Computed values

DFT (r2SCAN) predicts that Y2ScMg4Ir3 in P4/mbm has a computed band gap Eg of 0.0 eV.
r2SCAN+rVV10 predicts that CsCuMg2Te3 in Ama2 has a minimum optical vibrational frequency of 29 cm-1, a highest optical phonon frequency for q → 0 including the nonanalytic term of 318 cm-1 and a frequency of Cs vibrating in phase with its periodic images of 39 cm-1.
DFT (r2SCAN) gives BaScO2(OH) in Pmc21 a piezoelectric coefficient e33 along the direction of its maximum of 1.34 C/m², a piezoelectric charge coefficient d33 along the direction of its maximum of 15.1 pC/N, a maximum longitudinal piezoelectric voltage coefficient of 54.7 mV m/N, a max. piezoelectric shear coefficient d_shear of 19.9 pC/N, a hydrostatic piezoelectric coefficient dh of 6.3 pC/N and a maximum electromechanical coupling coefficient k_t² of 4.7 %.
r2SCAN, static, by perturbation theory predicts that CsBiO2 in Pma2 has a static Kurtz–Perry effective NLO coefficient dKP of 0.92 pm/V and a largest zero-frequency second-harmonic coefficient d for co-polarized fields of 1.11 pm/V.
r2SCAN+rVV10 predicts that GaGeSe in R-3m has an electron density-of-states effective mass of 0.10 m_0, an effective electron mass mn* in the direction of lowest mass of 0.09 m_0, an electron effective mass in the heaviest direction of 0.13 m_0, an energy of the next band above the CBM at the same k-point, relative to the CBM of 1.12 eV, a DOS effective mass md* for holes of 0.53 m_0 and a mh* along the lightest direction of 0.10 m_0.
r2SCAN+rVV10 gives Cs2SiTe4 in C2/m a computed band gap Eg of 1.5 eV.
DFT (r2SCAN) predicts that Zr2Tc in Cmcm has a magnetization M of 0.0 Bohr magnetons per atom.
r2SCAN+rVV10 gives cubic Cs2CuSbCl6 a density of 4.02 g/cm³, an energy relative to the most stable decomposition products of 17 meV atom⁻¹ and an E_coh of 3.20 eV/atom.